DFT results

Within GGA-PBEsol, a neutral Mn-on-Ir antisite in Mn3Ir (space group Pm-3m) (32-atom cell, Mn-rich) is found to have an E_form of 0.15 eV.
A neutral O interstitial in Ta2Fe3Co (space group R-3m) (24-atom cell, from the pure elements) was studied in GGA-PBEsol, where its E_form equals -0.90 eV.
Within GGA-PBEsol, a neutral Al vacancy defect (site 5 of 5) in monoclinic Al5As4Sb (space group Cm) (relative to the pure elements, supercell of 50 atoms) is found to have an E_form of 3.40 eV.
Within r²SCAN, a neutral Mn-on-Pd antisite (site 3 of 3) in MnPd5 (space group Amm2) (36-atom cell, Pd-rich) (remark: doubtful: it includes the strain energy of another functional's geometry) is found to have an E_form of 0.17 eV.
Within HSE, a neutral O vacancy defect (site 5 of 6) in monoclinic NbTaSnO6 (space group Cm) (relative to the pure elements, supercell of 27 atoms) is found to have an E_form of 5.70 eV.
A neutral N vacancy defect (next to 3 Mo and 3 Ti) in trigonal MoTi2HfN4 (space group P-3m1) (relative to the pure elements, supercell of 32 atoms) was studied in GGA-PBEsol, where its E_form equals 3.19 eV.
A neutral C interstitial in orthorhombic ZnSr (space group Pnma) (32-atom supercell, Sr-rich conditions) was studied in vdW-DF3-opt2 (remark: doubtful: it includes the strain energy of another functional's geometry), where its E_form equals 1.55 eV.
Within HSE, a neutral S vacancy defect (next to 1 Au and 2 Sc) in monoclinic AuScBaS3 (space group P21/m) (relative to the pure elements, supercell of 48 atoms) (remark: doubtful: it includes the strain energy of another functional's geometry) is found to have an E_form of 1.67 eV.
A neutral Zr-on-Al antisite defect in hexagonal Al2RhZr6 (space group P-62m) (relative to the pure elements, supercell of 27 atoms) was studied in vdW-DF (remark: doubtful: it includes the strain energy of another functional's geometry), where its E_form equals 1.47 eV.
A neutral Sn-on-Hf antisite defect (site 1 of 4) in monoclinic SnHf4Se9Te (space group Cm) (relative to the pure elements, supercell of 30 atoms) was studied in HSE06+D3(BJ) (remark: doubtful: it includes the strain energy of another functional's geometry), where its E_form equals 3.66 eV.
Within HSE, a neutral Ca vacancy defect in tetragonal Pd3RhCa2Ge4 (space group P-4m2) (relative to the pure elements, supercell of 40 atoms) (remark: doubtful: it includes the strain energy of another functional's geometry) is found to have an E_form of 3.22 eV.
Within r2SCAN+D3(BJ)-ATM, a neutral H interstitial in monoclinic In5As2Sb3 (space group Cm) (relative to the pure elements, supercell of 30 atoms) (remark: doubtful) is found to have an E_form of 1.38 eV.
A neutral H interstitial in monoclinic Cu5RuTi6 (space group Cm) (relative to the pure elements, supercell of 36 atoms) was studied in MACE-MPA-0 (machine-learned potential), where its E_form equals -0.65 eV.
Within HSE, a neutral Ga vacancy defect (site 1 of 2) in monoclinic AlGaIn2P4 (space group Pm) (relative to the pure elements, supercell of 32 atoms) (remark: doubtful: it includes the strain energy of another functional's geometry) is found to have an E_form of 5.24 eV.
A neutral N interstitial in hexagonal VTi6Sb2 (space group P-62m) (relative to the pure elements, supercell of 27 atoms) was studied in PET-MAD-S 1.6 (machine-learned potential), where its E_form equals -2.78 eV.
A neutral Te-on-S antisite defect (site 2 of 4) in monoclinic Pb6S4SeTe (space group Cm) (relative to the pure elements, supercell of 36 atoms) was studied in PET-OMAD-S (machine-learned potential) (remark: doubtful: it includes the strain energy of another functional's geometry), where its E_form equals 0.38 eV.
Within r2SCAN+D3(BJ), a neutral O vacancy defect in tetragonal CuSr2O2Cl2 (space group I4/mmm) (relative to the pure elements, supercell of 35 atoms) is found to have an E_form of 3.11 eV.
A neutral Au vacancy defect (10-fold site) in tetragonal CuAu6 (space group P4/mmm) (28-atom supercell, Cu-rich conditions) was studied in PET-OMat-S (machine-learned potential), where its E_form equals 0.80 eV.
A neutral C interstitial in tetragonal W3V2Ta (space group P4/mmm) (relative to the pure elements, supercell of 24 atoms) was studied in BEEF-vdW, where its E_form equals 0.00 eV.
Within r2SCAN+SOC, a neutral Se vacancy defect (5-fold site) in rhombohedral La3MgBa3Se8 (space group R-3m) (relative to the pure elements, supercell of 30 atoms) (remark: doubtful: it includes the strain energy of another functional's geometry) is found to have an E_form of 4.95 eV.
Within LAK, a neutral Ge-on-Si antisite defect in orthorhombic Ge3Si2C3 (space group Fmm2) (relative to the pure elements, supercell of 64 atoms) (remark: doubtful: it includes the strain energy of another functional's geometry) is found to have an E_form of 0.97 eV.
A neutral Au-on-Pt antisite defect in tetragonal Au4Pt (space group I4/m) (30-atom supercell, Pt-rich conditions) was studied in r²SCAN, where its E_form equals -0.16 eV.
Within GGA-PBEsol, a neutral Sn vacancy in BeCdSn2As4 (space group I-42m) (32-atom cell, from the pure elements) is found to have an E_form of 3.51 eV.
A neutral Al-on-Ga antisite defect in orthorhombic AlGa2In3As6 (space group Pmm2) (relative to the pure elements, supercell of 24 atoms) was studied in GGA-PBEsol, where its E_form equals -0.29 eV.
Within HSE, a neutral In vacancy defect (site 2 of 2) in orthorhombic Ga5In3P8 (space group Pmm2) (relative to the pure elements, supercell of 32 atoms) (remark: doubtful: it includes the strain energy of another functional's geometry) is found to have an E_form of 4.66 eV.
A neutral Si vacancy defect (next to 4 Si) in tetragonal Ge3Si5 (space group I-42m) (64-atom supercell, Ge-rich conditions) was studied in GGA-PBEsol (remark: doubtful), where its E_form equals 3.41 eV.
Within GGA-PBEsol, a neutral O vacancy defect (site 2 of 4) in orthorhombic Ti2PbBaO6 (space group Amm2) (relative to the pure elements, supercell of 30 atoms) is found to have an E_form of 4.98 eV.
Within BEEF-vdW, a neutral Al vacancy defect in cubic AlLa3O (space group Pm-3m) (relative to the pure elements, supercell of 40 atoms) is found to have an E_form of 2.77 eV.
A neutral Ni-on-Sb antisite defect (5-fold site) in tetragonal NiPd4La2Sb3 (space group P-4m2) (relative to the pure elements, supercell of 30 atoms) was studied in HSE (remark: doubtful: it includes the strain energy of another functional's geometry), where its E_form equals 3.20 eV.
A neutral Li interstitial in trigonal W3NbSe5Te3 (space group P3m1) (relative to the pure elements, supercell of 36 atoms) was studied in PET-OMAD-S (machine-learned potential) (remark: doubtful: it includes the strain energy of another functional's geometry), where its E_form equals -1.00 eV.
Within r2SCAN+SOC, the neutral Rh self-interstitial in monoclinic RhLaSr2 (space group Cm) (relative to the pure elements, supercell of 36 atoms) (remark: doubtful: it includes the strain energy of another functional's geometry) is found to have an E_form of -1.20 eV.
Within GGA-PBEsol, a neutral Ga vacancy defect (site 3 of 3) in trigonal Ga6PAs5 (space group P31m) (relative to the pure elements, supercell of 36 atoms) (remark: doubtful) is found to have an E_form of 2.98 eV.